[HSE06] cubic yttrium oxide, Ti incorporated on the Y sublattice, charge +2, spin 1/2, on the Y site with 6 O at a mean 2.28 Å, about C1 symmetry, nucleus: Y with 6 O at 2.21 to 2.39 Å, 2.32 Å from the atom with the most spin (remark: the isotropic part lacks core polarization): ⁸⁹Y Fermi contact coupling a_iso = 6.13 MHz, A_dip(⁸⁹Y) (A∥ = A_iso + 2A_dip) = -0.14 MHz